Calculated properties

- Si-site Ru at the (113) twin boundary in the C54 phase of TiSi2, substituting on the most open Si site, one solute atom per 0.72 nm², with a the shortest axis and c the longest: r2SCAN meta-GGA (remark: not checked against measurements) segregation energy relative to a substitutional site in bulk TiSi2 (negative = favorable segregation) -1.75 eV
- Al substituting for Si at the coincidence interface of C54 TiSi2(001) with N-terminated wurtzite AlN(000-1), substituting for Si 0.9 Å from the interface plane, one solute atom per 0.79 nm², matched at 4:9 surface cells, rotated by 0.1°, AlN strained by 2.5% and 1.9%, with a the shortest axis and c the longest: r2SCAN meta-GGA (remark: not checked against measurements; an idealized interface, with no sites tried inside the AlN) segregation energy relative to a substitutional site in bulk TiSi2 (negative = favorable segregation) -0.55 eV